{"formula": "SnTiS₄", "sg": "P3̄m1, trigonal", "case": "S_Sn× center, -1.2% biaxial (0001) strain, 24-atom supercell, elemental reference states", "xc": "PBE+D3(BJ)", "E_f [eV]": 2.3}